Computed values

vdW-DF-cx gives BiThSb (P4/nmm) a formation energy of -0.7 eV/atom.